Calculated properties

Crystal & Method & Bi-L bond length in the reactant (L = leaving ligand, bound through C) [angstrom] & Total Mayer-Wiberg bond order to the leaving ligand & Relaxed force constant of the breaking bond [N/m] & Bader charge of the leaving ligand in the reactant [e] & D$_e$ (frozen fragment geometries) [kJ/mol] \\
\hline
gas-phase reaction Bi(tBu)Cl2 → BiCl2 + tBu & PBE0-D3(BJ) & 2.282 & 0.85 & 152 & -0.19 & 222 \\
the gas-phase reaction BiMe2(tBu) → BiMe2 + tBu & PBE0-D3(BJ) & 2.299 & 0.86 & 154 & -0.27 & 219 \\
gas-phase reaction BiH2(iPr) → BiH2 + iPr & PBE0-D3(BJ) & 2.280 & 0.92 & 162 & -0.24 & 220 \\
gas-phase reaction BiH2Me → BiH2 + Me & PBE0-D3(BJ) & 2.255 & 0.98 & 180 & -0.28 & 253 \\
gas-phase reaction Bi(iBu)Cl2 → BiCl2 + iBu & PBE0-D3(BJ) & 2.245 & 0.92 & 176 & -0.22 & 249 \\